* Al4TeSeS2 in P3m1, trigonal, +1% biaxial strain in the (0001) plane: GW (G₀W₀@PBE) theoretical minimum direct energy gap 2.333 eV
* CdCaGeP2 in P63mc, hexagonal, -2% uniaxial strain along [11-20]: DFT-r2SCAN E_strain 2.591 meV per atom, uniaxial normal stress (compression negative) -1.789 GPa